| Crystal | Case | Theory | Remark | Thermodynamic threshold energy at 0 K [eV] |
|---|---|---|---|---|
| Cl⁻ + CF2⁺ ion-pair channel of gas-phase CF2Cl under electron impact | - | B2GP-PLYP-D3(BJ)//ωB97X-D3(BJ) | not checked against measurements | 9.83 |
| As(SiH3)2⁺ (isomerized) + SiH3 + 2e⁻ channel in electron-impact ionization of gas-phase As(SiH3)3 | - | r2SCAN-D4//ωB97X-D3(BJ) | not checked against measurements | 10.74 |
| gas-phase dissociative electron attachment e⁻ + ZrF4(SMe2) → ZrF4⁻ + Me2S | - | r2SCAN-D4//ωB97X-D3(BJ) | not checked against measurements | 0.16 |
| the gas-phase dissociative ionization e⁻ + NCl2Br → NCl2⁺ + Br + 2 e⁻ | - | B2GP-PLYP-D3(BJ)//ωB97X-D3(BJ) | not checked against measurements | 11.00 |
| the gas-phase dissociative ionization e⁻ + GeF(OH)3 → Ge(OH)3⁺ + F + 2 e⁻ | - | CCSD(T)//ωB97X-D3(BJ) | not checked against measurements | 13.23 |
| gas-phase dissociative ionization e⁻ + OiPr → iPr + O⁺ + 2 e⁻ | parent molecule: isopropoxyl radical | PBE0-D3(BJ)//ωB97X-D3(BJ) | not checked against measurements | 17.72 |
| gas-phase dissociative ionization e⁻ + CuCp(PMe3) → Cu(PMe3)⁺ + Cp + 2 e⁻ | - | ωB97M-V//ωB97X-D3(BJ) | not checked against measurements | 8.74 |
| dissociation of an isolated YI2 molecule into YI and I⁻ upon capture of a free electron | - | B2GP-PLYP-D3(BJ)//ωB97X-D3(BJ) | not checked against measurements | 0.80 |
| gas-phase DI channel e⁻ + InH(NH2) → 2e⁻ + In(NH2)⁺ + H | - | CCSD(T)//ωB97X-D3(BJ) | not checked against measurements | 8.94 |
| OH⁺ + SiO(OH) + 2e⁻ fragmentation channel of gas-phase SiO(OH)2 under electron impact | - | r2SCAN-D4//ωB97X-D3(BJ) | not checked against measurements | 18.18 |
| gas-phase dissociative ionization e⁻ + AlH(OEt) → Al(OEt) + H⁺ + 2 e⁻ | - | PBE0-D3(BJ)//ωB97X-D3(BJ) | not checked against measurements | 15.12 |
| gas-phase dissociative electron attachment e⁻ + GeH2(NMe2) → GeH(NMe2) + H⁻ | - | PBE0-D3(BJ)//ωB97X-D3(BJ) | not checked against measurements | 1.13 |
| gas-phase dissociative electron attachment e⁻ + PdCp(allyl) → PdCp + allyl⁻ | - | B2GP-PLYP-D3(BJ)//ωB97X-D3(BJ) | not checked against measurements; a structure keeps a stray imaginary mode | 2.89 |
| the gas-phase dissociative ionization e⁻ + Rh(thd) → Rh⁺ + thd + 2 e⁻ | thd: 2,2,6,6-tetramethyl-3,5-heptanedionato | r2SCAN-D4//ωB97X-D3(BJ) | not checked against measurements; a ground state's spin is unsure; an atom's spin-orbit lowering may be too small | 11.18 |
| the gas-phase dissociative ionization e⁻ + CF3CHFCHF2 → CF3CHFCHF + F⁺ + 2 e⁻ | parent molecule: 1,1,1,2,3,3-hexafluoropropane | ωB97M-V//ωB97X-D3(BJ) | - | 22.42 |
| dissociation of an isolated GaHF molecule into GaF and H⁻ upon capture of a free electron | - | B2GP-PLYP-D3(BJ)//ωB97X-D3(BJ) | not checked against measurements | 0.28 |
| the gas-phase dissociative electron attachment e⁻ + PtF2 → PtF + F⁻ | - | r2SCAN-D4//ωB97X-D3(BJ) | not checked against measurements | 1.81 |
| gas-phase dissociative ionization e⁻ + Mo(O)Me → MoO + CH3⁺ + 2 e⁻ | - | CCSD(T)//ωB97X-D3(BJ) | not checked against measurements; some of this molecule's thresholds have a large triples correction | 12.67 |
| gas-phase dissociative ionization e⁻ + MoMeF4 → MoMeF3⁺ + F + 2 e⁻ | - | r2SCAN-D4//ωB97X-D3(BJ) | not checked against measurements | 12.90 |
| gas-phase electron-impact dissociative ionization InOBr + e⁻ → O⁺ + InBr + 2e⁻ | - | PBE0-D3(BJ)//ωB97X-D3(BJ) | not checked against measurements | 15.94 |
| the gas-phase ion-pair formation e⁻ + NbH5 → NbH4⁺ (rearranged) + H⁻ + e⁻ | - | PBE0-D3(BJ)//ωB97X-D3(BJ) | not checked against measurements | 9.30 |
| gas-phase DI channel e⁻ + MoF3Cl2 → 2e⁻ + MoF2Cl2⁺ + F | - | CCSD(T)//ωB97X-D3(BJ) | not checked against measurements; some of this molecule's thresholds have a large triples correction | 12.76 |
| ZrCl(OH)⁺ + OH + 2e⁻ channel in electron ionization of gas-phase ZrCl(OH)2 | - | B2GP-PLYP-D3(BJ)//ωB97X-D3(BJ) | not checked against measurements | 12.42 |
| dissociative electron attachment to gas-phase RuF2(OH) producing RuF2⁻ and OH | - | r2SCAN-D4//ωB97X-D3(BJ) | not checked against measurements | 0.80 |
| the gas-phase ion-pair formation e⁻ + GeCl3(NiPr2) → GeCl2(NiPr2)⁺ + Cl⁻ + e⁻ | - | B2GP-PLYP-D3(BJ)//ωB97X-D3(BJ) | not checked against measurements | 7.23 |
| the gas-phase dissociative ionization e⁻ + Ge(OH)(dmap) → Ge(dmap) + OH⁺ + 2 e⁻ | dmap: 1-dimethylamino-2-propoxo | ωB97M-V//ωB97X-D3(BJ) | not checked against measurements | 17.40 |
| the gas-phase dissociative ionization e⁻ + Ta(O)H → TaO + H⁺ + 2 e⁻ | - | PBE0-D3(BJ)//ωB97X-D3(BJ) | not checked against measurements; a ground state's spin is unsure | 16.30 |
| gas-phase dissociative ionization e⁻ + Al(allyl)2 → Al(allyl)⁺ (rearranged) + allyl + 2 e⁻ | - | B2GP-PLYP-D3(BJ)//ωB97X-D3(BJ) | not checked against measurements | 8.68 |
| gas-phase ion-pair formation e⁻ + AgCp → Ag⁺ + Cp⁻ + e⁻ | - | PBE0-D3(BJ)//ωB97X-D3(BJ) | not checked against measurements | 7.33 |
| the gas-phase dissociative ionization e⁻ + AlMe3(OMe2) → AlMe3⁺ + Me2O + 2 e⁻ | - | PBE0-D3(BJ)//ωB97X-D3(BJ) | not checked against measurements | 9.53 |
| gas-phase dissociative electron attachment e⁻ + ScCl2(SMe) → ScCl(SMe) + Cl⁻ | - | CCSD(T)//ωB97X-D3(BJ) | not checked against measurements | 2.06 |
| dissociation of an isolated BH2Br molecule into BH2 and Br⁻ upon capture of a free electron | - | PBE0-D3(BJ)//ωB97X-D3(BJ) | not checked against measurements | 1.28 |